Computed values

* amorphous HfO2 film surface with an areal OH density of 6.7/nm², reaction [C2H4S2]H* + HfCl4 → [C2H4S2]HfCl3* + HCl at a full inhibitor layer of 1,2-ethanedithiol (bound by ethanedithiol + OH* → C2H5S2* + H2O; 3.3 per nm²), less one molecule per cell,, 1.19 nm² cell, gas at 10 Pa: transition-state theory on rev-vdW-DF2//r2SCAN+rVV10 (remark: not checked against measurements; one patch of a glass that a learned potential made; with estimated vibrations) log10 of the rate constant from the adsorbed state in s⁻¹ at 250 °C 3.1
* amorphous SiO2 film surface with an areal OH density of 4.1/nm², reaction O-[C4H12NSi]* + Mo(NMe2)4 → O-Mo(NMe2)3* + [C4H12NSi]NMe2 (Mo(NMe2)4 = tetrakis(dimethylamido)molybdenum) at a full inhibitor layer of bis(dimethylamino)dimethylsilane (bound by SiMe2(NMe2)2 + H* → SiC4H12N* + C2H7N; 2.1 per nm²), less one molecule per cell,, 1.45 nm² cell, gas at 10 Pa: transition-state theory on HSE06-D3(BJ)//r2SCAN+rVV10 (remark: not checked against measurements; an unconfirmed saddle; one patch of a glass that a learned potential made; the reference layer relaxed to a lower form; the slab has a lower form; with estimated vibrations) log₁₀ of the net reaction rate per surface site (s⁻¹) at 150 °C, side reactions ignored -21.6, log₁₀ of the net reaction rate per surface site (s⁻¹) at 250 °C, side reactions ignored -18.2, log₁₀ of the net reaction rate per surface site (s⁻¹) at 350 °C, side reactions ignored -15.8
* TiN (100), bare, reaction Mo(CO)6 → Mo(CO)5* + CO* at a full inhibitor layer of benzotriazole (bound by benzotriazole → C6H4N3* + ½ H2; 5.0 per nm²), less one molecule per cell,, 1.78 nm² cell, gas at 10 Pa: transition-state theory on rev-vdW-DF2//r2SCAN+rVV10 (remark: not checked against measurements; a higher saddle may lie on the way; a structure isn't fully relaxed; with estimated vibrations) log10 of the backward rate constant (s⁻¹) at 250 °C -2.0
* clean Cu(111) surface, dichlorodimethylsilane adsorbed, 0.88 nm² cell: optB88-vdW//r2SCAN+rVV10 (remark: not checked against measurements) energy of molecular adsorption, with negative values meaning bound -0.52 eV
* clean Ru(0001) surface, reaction [C2H5O]* + RuCp2 → C5H5* + [C2H5O]Ru(C5H5) (RuCp2 = bis(cyclopentadienyl)ruthenium) at a full inhibitor layer of ethanol (bound by EtOH → C2H5O* + ½ H2; 5.7 per nm²), 1.57 nm² cell: rev-vdW-DF2//r2SCAN+rVV10 (remark: not checked against measurements; a lower path may exist; from a constrained structure, not a true saddle) activation energy from the adsorbed state 3.70 eV
* NiAl (110), bare, reaction [C4H9S]* + MoO2Cl2 → Cl* + [C4H9S]MoO2Cl at a full inhibitor layer of butanethiol (bound by BuSH → C4H9S* + ½ H2; 6.5 per nm²), 0.92 nm² cell: r2SCAN+rVV10 (remark: not checked against measurements) reaction energy from the separated reactants to the separated products 0.34 eV
* clean Mo(110) surface, H2 adsorbed on a full inhibitor layer of trimethoxy(phenyl)silane (bound by SiPh(OMe)3 → SiC9H13O3* + ½ H2; 1.3 per nm²), 1.54 nm² cell: transition-state theory on rev-vdW-DF2//r2SCAN+rVV10 (remark: r2SCAN+rVV10 missed its lab check on layers' densities and losses) E_a(molecular desorption, 250 °C) in the Arrhenius rate law 0.21 eV, log10 of the rate coefficient for molecular desorption in s⁻¹ at 150 °C 12.1, log10 of the rate coefficient for molecular desorption in s⁻¹ at 250 °C 12.6, log10 of the rate coefficient for molecular desorption in s⁻¹ at 350 °C 12.9, log10 of the rate coefficient for molecular desorption in s⁻¹ at 450 °C 13.1
* hydroxylated monoclinic ZrO2(-111), with 4.5 bridging OH per nm², reaction O-H* + MoCl5 → O-MoCl4* + HCl at a full inhibitor layer of trimethoxy(propyl)silane (bound by Si(nPr)(OMe)3 + H* → SiC5H13O2* + CH4O; 2.3 per nm²), less one molecule per cell,, 1.33 nm² cell: optB88-vdW//r2SCAN+rVV10 (remark: not checked against measurements; other bonds change too) apparent activation energy relative to the separated reactants -2.59 eV, E_TS(inhibited) − E_TS(uninhibited), each at its best site -0.71 eV, energy change of reaction from isolated reactants to adsorbed products -2.86 eV, reaction energy from the separated reactants to the separated products -2.57 eV
* clean W(110) surface, reaction Si2Cl6 → Si2Cl5* + Cl* at a full inhibitor layer of aniline (bound by aniline → C6H6N* + ½ H2; 2.7 per nm²), 1.48 nm² cell: r2SCAN+rVV10 (remark: not checked against measurements; the inhibitors move aside, over an unknown barrier) energy change of reaction from isolated reactants to adsorbed products -1.02 eV
* amorphous Si3N4 with 4.3 NH2 and 4.3 NH per nm², reaction Ru(tmm)(CO)3 → Ru(tmm)(CO)2* + CO (Ru(tmm)(CO)3 = tricarbonyl(trimethylenemethane)ruthenium) at a full inhibitor layer of pinacolborane (bound by HBpin + H* → BC6H12O2* + H2; 1.7 per nm²), 1.16 nm² cell, gas at 10 Pa: transition-state theory on rev-vdW-DF2//r2SCAN+rVV10 (remark: not checked against measurements; from a constrained structure, not a true saddle; its edge-sharing tetrahedra may be unusually reactive; one patch of a glass that a learned potential made; the constraint may raise the top; the slab has a lower form; with estimated vibrations) log10 of the rate constant from the adsorbed state in s⁻¹ at 250 °C -16.6
* disordered RuO2/Ru(0001) with 3.8 OH nm⁻², a stand-in for ruthenium's native oxide, bis(ethylcyclopentadienyl)ruthenium adsorbed on a full inhibitor layer of butanethiol (bound by BuSH + OH* → C4H9S* + H2O; 3.8 per nm²), 1.57 nm² cell, gas at 10 Pa: transition-state theory on optB88-vdW//r2SCAN+rVV10 (remark: not checked against measurements; its electronic state is in doubt; one patch of a glass that a learned potential made; with estimated vibrations) lg θ_eq for molecular adsorption at 250 °C, with no reactions considered -6.5
* amorphous WO3 with an OH density of 4.1 nm⁻², as a model of native W oxide, reaction O-[C5H13O2Si]* + MoCl5 → O-MoCl4* + [C5H13O2Si]Cl at a full inhibitor layer of trimethoxy(propyl)silane (bound by Si(nPr)(OMe)3 + H* → SiC5H13O2* + CH4O; 2.0 per nm²), less one molecule per cell,, 1.46 nm² cell, gas at 10 Pa: transition-state theory on rev-vdW-DF2//r2SCAN+rVV10 (remark: not checked against measurements; an unconfirmed saddle; one patch of a glass that a learned potential made; the separated products may be too high; with estimated vibrations) log₁₀ of the net reaction rate per surface site (s⁻¹) at 250 °C, side reactions ignored -7.2, log₁₀ of the net reaction rate per surface site (s⁻¹) at 400 °C, side reactions ignored -5.7, log₁₀ of the net reaction rate per surface site (s⁻¹) at 550 °C, side reactions ignored -4.7